α-PbO2-type SnO2, under uniaxial strain of -2.4% in the [001] direction by TASK -> threshold energy for strong absorption (10 per micrometer) 5.141 eV, reflectance R at λ = 589 nm 9.083 %, n(589 nm) 1.863, Im(ñ) at 589 nm 0.000, n(193 nm) 2.078, Im(ñ) at 193 nm 0.315; vs lab value: unstrained SnO2 (rutile, P42/mnm): refractive index = 2 (approximate)
ordered W0.75Mo0.25O3 (I4mm), under uniaxial strain of -2.4% in the [100] direction by r2SCAN -> threshold energy for strong absorption (10 per micrometer) 2.153 eV, reflectance R at λ = 589 nm 23.63 %, n(589 nm) 2.809, n(193 nm) 1.497, Im(ñ) at 193 nm 0.922
HfZr2TiO8 (I4/mmm) by r2SCAN -> threshold energy for strong absorption (10 per micrometer) 2.869 eV, reflectance R at λ = 589 nm 20.06 %, n(589 nm) 2.623, Im(ñ) at 589 nm 0.000, n(193 nm) 2.144, Im(ñ) at 193 nm 1.031
ordered Hg0.5Zn0.5S0.5Se0.5 (P6_3mc) by HSE06 -> threshold energy for strong absorption (10 per micrometer) 3.079 eV, reflectance R at λ = 589 nm 19.92 %, n(589 nm) 2.583, Im(ñ) at 589 nm 0.255, n(193 nm) 2.812, Im(ñ) at 193 nm 1.246
BaPb2Te3 (P-3m1), -1% biaxial strain in the (0001) plane by r2SCAN -> threshold energy for strong absorption (10 per micrometer) 2.196 eV, reflectance R at λ = 589 nm 43.36 %, n(589 nm) 4.843, Im(ñ) at 589 nm 0.240, n(193 nm) 1.129, Im(ñ) at 193 nm 1.147
PbTe (P6_3/mmc), under uniaxial strain of -1% in the [0001] direction by HSE06 -> threshold energy for strong absorption (10 per micrometer) 1.913 eV, reflectance R at λ = 589 nm 51.90 %, n(589 nm) 5.937, Im(ñ) at 589 nm 1.118, n(193 nm) 0.826, Im(ñ) at 193 nm 2.216; vs lab value: unstrained PbTe (Fm-3m): refractive index = 5.7 (infrared)
BiF3 (Cmcm) by HSEsol -> threshold energy for strong absorption (10 per micrometer) 6.641 eV, Im(ñ) at 589 nm 0.000
B4BiAsSb2 (Amm2) by PBEsol -> threshold energy for strong absorption (10 per micrometer) 2.535 eV, reflectance R at λ = 589 nm 37.33 %, n(589 nm) 4.139, Im(ñ) at 589 nm 0.088, n(193 nm) 1.457, Im(ñ) at 193 nm 3.245
beta-SnCsBr3 by r2SCAN -> threshold energy for strong absorption (10 per micrometer) 2.174 eV, reflectance R at λ = 589 nm 20.18 %, n(589 nm) 2.546, Im(ñ) at 589 nm 0.429, n(193 nm) 1.515, Im(ñ) at 193 nm 0.563
2H-WSe2, +2.25% shear, axes [1-100] and [11-20] by rev-vdW-DF2 -> threshold energy for strong absorption (10 per micrometer) 1.814 eV, reflectance R at λ = 589 nm 44.27 %, n(589 nm) 4.787, Im(ñ) at 589 nm 0.931, n(193 nm) 1.643, Im(ñ) at 193 nm 2.364; vs lab value: unstrained WSe2 (P63/mmc): refractive index = 4.5 (at 589 nm, only one index listed)
Cd3HgS4 (R3m), +3% biaxial strain in the (11-20) plane, other dimensions held by r2SCAN -> threshold energy for strong absorption (10 per micrometer) 2.447 eV, reflectance R at λ = 589 nm 20.41 %, n(589 nm) 2.603, Im(ñ) at 589 nm 0.316, n(193 nm) 2.034, Im(ñ) at 193 nm 1.585
chalcopyrite CuBSe2 (I-42d) by evGW0@PBEsol -> threshold energy for strong absorption (10 per micrometer) 3.102 eV, reflectance R at λ = 589 nm 27.08 %, n(589 nm) 3.170, Im(ñ) at 589 nm 0.000, n(193 nm) 2.699, Im(ñ) at 193 nm 1.534